First-principles data

r²SCAN+rVV10 run on C7H11N3O4 (space group P21, no. 4) finished: hole effective mass along the a axis = 4.3 m_0, hole effective mass along the b axis = 4.3 m_0
HSE06 run on NaCl-type YSb finished: calculated Eg = 0.00 eV
r²SCAN+rVV10 run on Mo2WSe6 (space group P-6m2, no. 187) finished: calculated density = 7.36 g/cm3
r²SCAN run on PdCa5 (space group Pmma, no. 51) finished: electron occupation of the 4d subshell per palladium atom = 9.7, mean energy of the filled palladium 4d states measured from the Fermi level = -3.01 eV
r²SCAN shifted to the HSE06 gap run on Ca2CmTaO6 (space group Pc, no. 7) finished: refractive index in the long-wavelength limit = 1.99, ε∞ = 3.97, real part of the complex refractive index at 589 nm = 2.03, Δn (long-wavelength limit) = 0.038, birefringence (λ = 589 nm) = 0.041, Abbe number (νd) = 41
r²SCAN run on ZnPd6Sb2 (space group P-62m, no. 189) finished: DOS at EF = 0.30 per eV per atom
HSE06 run on LiSr2IO6 (space group C2/m) finished: calculated Eg (direct) = 4.59 eV, calculated fundamental gap including spin–orbit effects = 4.60 eV, calculated smallest direct gap including spin–orbit coupling (SOC) = 4.60 eV
HSE06+SOC run on Cu2GeTeSe2 (space group Imm2, no. 44) finished: hole effective mass along the heaviest direction = 1.6 m_0, density-of-states mass md* for holes = 0.40 m_0, valence-band effective DOS at 300 K = 6.2e+18 cm^-3